First-principles data

formula & space group & theory & remark & total magnetic moment per atom [μB per atom] \\
\hline
MnAs2 & Pa-3, no. 205 & DFT-r2SCAN & - & 1.0 \\
K2Hg3C22 & Cmmm, no. 65 & DFT-r2SCAN & - & 0.0 \\
LiMn11Ge11O32(SO4) & P1, no. 1 & DFT-HSE06 & the magnetic order is undecided & 0.4 \\
Fe4Ir3Al & P21/m, no. 11 & DFT-r2SCAN & - & 1.8 \\
SrLaAsTe & R3m & r2SCAN+rVV10 & - & 0.0 \\
LiCaAlN2 & P2/m, no. 10 & HSEsol & - & 0.0 \\
MgS5Cl4 & P1, no. 1 & r2SCAN+rVV10 & - & 0.0 \\
Mg14Pt16Tl3 & P4/mmm, no. 123 & DFT-r2SCAN & - & 0.0 \\
TiAsTe4 & Cmc21, no. 36 & r2SCAN+D4 & the magnetic order is undecided & 0.0 \\
Na2SiP2 & Ibam, no. 72 & DFT-HSE06 & - & 0.0 \\
Ba2Sr2Ni8V7SiO32 & P1 & r2SCAN+U & the magnetic order is undecided & 0.1 \\
SrTmCuS3 & Cmcm & DFT-r2SCAN & 4f moments left out & 0.0 \\
Sc3SbS6 & R-3, no. 148 & r2SCAN+rVV10 & - & 0.0 \\
Sc2Se3 & R-3m, no. 166 & r2SCAN+rVV10 & - & 0.0 \\
Ag6BiO8(CO3) & Imm2, no. 44 & r2SCAN+rVV10 & - & 0.0 \\
GaCrO3 & R-3, no. 148 & DFT-HSE06 & - & 0.0 \\
La3SnO6 & R-3 & DFT-r2SCAN & - & 0.0 \\
Li2PtAl2 & R-3m, no. 166 & DFT-r2SCAN & - & 0.0 \\
Co3IrPt4 & P-3m1, no. 164 & DFT-r2SCAN & - & 0.0 \\
ZrCu2P2 & P-3m1, no. 164 & DFT-r2SCAN & - & 0.0 \\
Sc2Ni & Fd-3m, no. 227 & DFT-r2SCAN & - & 0.0 \\
Ag14Sb12O37 & R3, no. 146 & DFT-r2SCAN & - & 0.0 \\
LuIrIn & P-62m, no. 189 & DFT-r2SCAN & - & 0.0 \\
thiospinel CuTi2S4 & Fd-3m & DFT-r2SCAN & - & 0.1 \\